PBEsol ΔSCF on r2SCAN+rVV10 geometries run on bare (-111) surface of monoclinic ZrO2, surface Zr atom (bonded to 7 O, and to F of the adsorbate; 1.4 Å below the adsorbate-free surface's top heavy atom) beside reacted CF2 (split into CF (on O and Zr) and F (on Zr)), coverage 0.75 per nm² (remark: its lab check passed, but had no case like this; its calibration, in a metal, may not carry over; other products may be lower; less sure for a transition metal in a compound) finished: Zr 3d5/2 core ionization energy (relative to the vacuum level of the surface with no adsorbate, calibrated using one experimental peak) = 186.22 eV
HSE06 ΔSCF on r2SCAN+rVV10 geometries run on hydroxyl-terminated α-Al2O3(0001) at a bridging OH coverage of 15.3 nm⁻², Zr atom (in C7H11NZr; bonded to N and 5 C, and to 3 O of the surface) of the adsorbed product of the step O-H* + O-Zr(C5H5)(NMe2)2* → (O)2Zr(C5H5)(NMe2)* + HNMe2 (earlier: ZrCp(NMe2)3 binds at O-H and loses NMe2 as HNMe2), coverage 0.73 per nm² (remark: its lab check passed, but had no case like this; its calibration, in a metal, may not carry over; the product may have lower forms; less sure for a transition metal in a compound) finished: Zr 3d5/2 core ionization energy (relative to the vacuum level of the surface with no adsorbate, calibrated using one experimental peak) = 185.48 eV